## MgZn5O6 (P3m1)
DFT-PBEsol results
electron effective mass m*: 0.18 m_e

## rhombohedral ZnSnO3 (R32), pressurized to 5 GPa
DFT-PBE results
electron effective mass m*: 0.17 m_e

## orthorhombic ordered Hf0.75Zr0.25O2 (Amm2), shear strain of +3.38% between the [010] and [100] directions
DFT-PBEsol results
electron effective mass m*: 0.88 m_e

## rhombohedral Li2MnV3O8 (R3m)
DFT-PBE results
remark: doubtful: the gap is so narrow that the bands may be inverted
electron effective mass m*: 1.76 m_e